Q: What does r2SCAN with HSE06 band edges give for Zr on La's site in La3BeAlS7 [P63]?
A: The emission bandwidth at 300 K for hole capture by a center of charge 0 is 0.37 eV.

Q: What does DFT (r2SCAN) give for a neutral Co vacancy in BaCoOS [Cmcm, orthorhombic] (cobalt chemical potential at its upper limit)?
A: The E_form is 1.4 eV.

Task: estimate the hybrid DFT (HSE06) result for the (10-1) surface of SrTeO3 [P21/c] (ending in O over O and O, from the bulk band edges).
Answer: electron affinity 2.1 eV

Task: estimate the DD-RSH-CAM result for a Li-on-Be substitution in Zn3BeTe4 [I-42m, tetragonal].
Answer: acceptor ionization energy (−/0) 0.07 eV and (−/0) charge transition level below the CBM 3.08 eV